DFT results

Compound & Case & Functional & Remark & Result \\
\hline
rutile TiO2 with 2 La for Ti and 1 O vacancy in 8 formula units & lowest arrangement found, (110) film at +2% biaxial strain, space group P1 & HSE06 on r2SCAN+rVV10 geometries & not checked against measurements; the rutile cell is partly reconstructed; for one orientation of the dopants & theoretical E$_g$ 4.21 eV \\
polar Pca2₁ phase of Hf$_{0.5}$Zr$_{0.5}$O$_2$ with 6.25 cat.% La and compensating vacancies on 1.56% of O sites & (001) thin film, in-plane biaxial strain -2%, one Hf$_{15}$Zr$_{15}$La$_2$O$_{63}$ quasirandom supercell, homogeneous ferroelectric switching with the path passing through the tetragonal polymorph & HSE06 on r2SCAN+rVV10 geometries & the tetragonal structure is distorted & theoretical E$_g$ (at the transition state) 5.50 eV \\
polar orthorhombic (Pca21) Hf0.5Zr0.5O2 with Al on 6.25% of the cation sites and W on 3.12% of the cation sites & stress-free, one quasi-random Zr15Hf14Al2WO64 cell & GGA-PBEsol & not checked against measurements & theoretical E$_g$ (counting any defect levels) 2.61 eV \\
Al-doped rutile TiO$_2$ with 2 Al replacing Ti and 1 O vacancy per 8 formula units & most energetically favorable configuration examined, (100) film with +1% biaxial misfit strain, symmetry P1 & DD-PBE0 on r2SCAN+rVV10 geometries & not checked against measurements & theoretical E$_g$ 3.80 eV \\
Be-doped anatase TiO$_2$ (1 Be substituting for Ti and 1 interstitial Be per 8 formula units) & space group P1, fully optimized lattice, most stable atomic arrangement found & HSE06 on r2SCAN+rVV10 geometries & not checked against measurements & theoretical E$_g$ 3.50 eV \\
antipolar Pbca ZrO$_2$ co-doped with 12.5% Gd and 6.25% Ti on the cation sublattice and charge-compensated by 3.12% vacancies on the O sublattice & cell and ions relaxed to zero stress, single Zr$_{26}$Gd$_4$Ti$_2$O$_{62}$ SQS cell & HSE06 on r2SCAN+rVV10 geometries & not checked against measurements; 4f levels left out & theoretical E$_g$ (counting any defect levels) 4.47 eV \\
antiparallel bilayer of MoSi2N4 in AbBcBbA CbBaBbC stacking & stacking order: bottom → top, anions: uppercase & HSE06 on r2SCAN+rVV10 geometries & not checked against measurements & theoretical E$_g$ 2.35 eV \\
wurtzite Al$_{0.75}$Sc$_{0.25}$N with 8.33% B on the cation sublattice & (0001)-oriented film at -2% epitaxial strain, biaxial, one Al$_{32}$Sc$_{12}$B$_4$N$_{48}$ special quasirandom structure, uniform switching through the hexagonal layered (h-BN-type) phase & HSE06 on r2SCAN+rVV10 geometries & - & theoretical E$_g$ (at the transition state) 3.20 eV \\
defective monoclinic ZrO$_2$ (P21/c) containing non-charge-compensated O vacancies, 1.56% of O sites & lattice-matched to the (111) plane of the polar phase at 0% biaxial strain, in its own lowest-energy orientation, Zr$_{32}$O$_{63}$ supercell & r²SCAN & not checked against measurements; the monoclinic phase is strongly distorted & theoretical E$_g$ (counting any defect levels) 1.69 eV \\
Sr-substituted rutile TiO$_2$ (8-f.u. supercell, 2 Sr_Ti, 2 oxygen vacancies) & space group P1, fully optimized lattice, most stable atomic arrangement found & GGA-PBEsol & not checked against measurements; the rutile cell is probably only metastable; the rutile cell is partly reconstructed; functionals give different forms of the rutile cell & theoretical E$_g$ 3.13 eV \\
monoclinic P21/c HfO$_2$ with 3.12% cation-site Ca doping and 1.56% of O sites vacant for charge compensation & ε$_{xx}$ = ε$_{yy}$ = -2% referred to the polar phase's (001) plane, this phase's own lowest-energy orientation, one SQS realization, Hf$_{31}$CaO$_{63}$ & HSE06 on r2SCAN+rVV10 geometries & not checked against measurements & theoretical E$_g$ (counting any defect levels) 5.43 eV \\
defective monoclinic Hf$_{0.5}$Zr$_{0.5}$O$_2$ (P21/c) containing non-charge-compensated O vacancies, 1.56% of O sites & ε$_{xx}$ = ε$_{yy}$ = +2% referred to the polar phase's (111) plane, this phase's own lowest-energy orientation, one SQS realization, Hf$_{16}$Zr$_{16}$O$_{63}$ & HSE06 on r2SCAN+rVV10 geometries & not checked against measurements & theoretical E$_g$ (counting any defect levels) 2.52 eV \\
perovskite CaTiO3 & (110) film at +2% biaxial strain, space group Pna21 & r2SCAN+rVV10 & not checked against measurements & theoretical E$_g$ 2.98 eV \\
non-polar Pbcn phase of HfO$_2$ with 6.25% of the cations replaced by Al and 6.25% by Ta & cell and ions relaxed to zero stress, single Hf$_{28}$Al$_2$Ta$_2$O$_{64}$ SQS cell & HSE06 on r2SCAN+rVV10 geometries & not checked against measurements & theoretical E$_g$ (counting any defect levels) 5.74 eV \\
calcium- and silicon-codoped wurtzite AlN, with 25% and 25% of cation sites occupied, respectively & cell and ions relaxed to zero stress, single Al$_{24}$Ca$_{12}$Si$_{12}$N$_{48}$ SQS cell & r²SCAN & the same calculation in HSE06 missed its lab check & theoretical E$_g$ (counting any defect levels) 2.61 eV \\
antipolar orthorhombic HfO$_2$ (space group Pbca) in which aluminum substitutes for 12.5% of the cations and fluorine for 6.25% of the anions & cell and ions relaxed to zero stress, single Hf$_{28}$Al$_4$O$_{60}$F$_4$ SQS cell & HSE06 on r2SCAN+rVV10 geometries & not checked against measurements & theoretical E$_g$ (counting any defect levels) 5.88 eV \\